First-principles data

* orthorhombic BaO4Br2 [Ccce, No. 68]: MACE-MPA-0+D3(BJ) (machine-learned potential) incompressibility 24 GPa
* orthorhombic Mo2PdIr5 [Amm2, No. 38]: PET-OMAD-S (machine-learned potential) incompressibility 337 GPa
* tetragonal Mg2ScSn [P4/mmm, No. 123]: SOGGA incompressibility 62 GPa
* rhombohedral ScAlO3 [R3c, No. 161]: DFT (PBEsol) incompressibility 190 GPa; vs experiment: ScAlO3 (orthorhombic perovskite, Pnma): bulk modulus = 232 GPa (298 K)
* Sr2AgZn [Fm-3m]: DFT (PBEsol) incompressibility 31 GPa
* hexagonal TiIrAl [P-62m, No. 189]: MACE-MPA-0 (machine-learned potential) incompressibility 165 GPa
* monoclinic In3GaTe2Se2 [Cm, No. 8]: PET-OMat-S+D3(BJ) (machine-learned potential) incompressibility 24 GPa
* W5Pt [Cmmm]: DFT (PBEsol) incompressibility 316 GPa